Calculated properties

With DFT-r2SCAN, we obtain for CuNb₄Sc (P4/mmm, No. 123) (cell parameters taken from ScZr₄Cu) a mean NN distance of 2.963 Å and a mean distance between the Nb site and its first-shell neighbors of 3.138 Å. With DFT-r2SCAN, we obtain for MgSe₃Zn₂ (Pmn2₁, No. 31) (cell parameters taken from MgZn₂S₃) a mean NN distance of 2.358 Å and a mean bond length between the Se site and its 4 nearest neighbours of 2.374 Å. With HSE06+D3, we obtain for fluorine (F) (P6₃/m, No. 176) (2 GPa) a mean NN distance of 1.387 Å, a shortest F nearest-neighbour distance of 1.387 Å and a d_max from F to its first coordination shell of 1.387 Å. With DFT-PBEsol, we obtain for Cd₂S₃SeSn₂ (R3m, No. 160) (cell parameters taken from Pb₂Sn₂S₃Se) a mean NN distance of 2.734 Å and a mean bond length between the Cd site and its 6 nearest neighbours of 2.892 Å. With DFT-r2SCAN, we obtain for B₂C₂La (I4/mcm, No. 140) (cell parameters taken from YB₂C₂) a mean NN distance of 1.758 Å and a mean bond length between the La site and its 16 nearest neighbours of 2.717 Å. With DFT-r2SCAN, we obtain for Si₉Sn (Imm2, No. 44) (cell parameters taken from GeSi₉) a mean NN distance of 2.335 Å and a mean bond length between the Sn site and its 4 nearest neighbours of 2.519 Å. Calculations on Ga4P3Sb (Amm2) (on the lattice of In4P3Sb) with DFT-r2SCAN yield a mean NN distance of 2.566 Å and a mean bond length between the Ga site and its 4 nearest neighbours of 2.631 Å. With DFT-r2SCAN, we obtain for Ti4PdInC2 (P-6m2) (on the lattice of Ti4CuInC2) a mean NN distance of 2.301 Å and a mean bond length between the Pd site and its 12 nearest neighbours of 2.910 Å. Calculations on SiZn₂Zr (P4/mmm, No. 123) (cell parameters taken from TiZn₂Si) with DFT-r2SCAN yield a mean NN distance of 2.659 Å and a mean bond length between the Zr site and its 12 nearest neighbours of 2.708 Å. Calculations on Ba₂FO₃Sc (P4/nmm, No. 129) (cell parameters taken from Ba₂YO₃F) with DFT-HSE06 yield a mean NN distance of 2.318 Å and a mean bond length between the Sc site and its 5 nearest neighbours of 2.153 Å. With DFT-r2SCAN, we obtain for AgBa₂Sr₂ (P4/mmm, No. 123) (cell parameters taken from Ba₂Sr₂Cu) a mean NN distance of 3.409 Å and a mean bond length between the Ag site and its 6 nearest neighbours of 3.158 Å. With DFT-HSE06, we obtain for Ag₂MgSe₄Sn (I-42m, No. 121) (+1% (100) biaxial strain, out-of-plane dimension fixed) a mean NN distance of 2.599 Å, a shortest Mg nearest-neighbour distance of 2.626 Å and a d_max from Mg to its first coordination shell of 2.626 Å. With DFT-r2SCAN, we obtain for titanium nitride (TiN) (Cmcm, No. 63) (cell parameters taken from MoN) a mean NN distance of 2.172 Å and a mean bond length between the Ti site and its 6 nearest neighbours of 2.174 Å. With DFT-r2SCAN, we obtain for Ag₃GeZr₂ (Pmm2, No. 25) (cell parameters taken from Zr₂Zn₃Ge) a mean NN distance of 2.580 Å and a mean bond length between the Ag site and its 3 nearest neighbours of 2.461 Å. Calculations on barium selenide (BaSe) (Fm-3m, No. 225) (cell parameters taken from PbSe) with DFT-PBEsol yield a mean NN distance of 3.051 Å and a mean bond length between the Ba site and its 6 nearest neighbours of 3.051 Å. With DFT-r2SCAN, we obtain for HgCd2Sn2Te5 (Imm2) (on the lattice of HgPb2Sn2Te5) a mean NN distance of 3.085 Å and a mean bond length between the Cd site and its 6 nearest neighbours of 3.139 Å.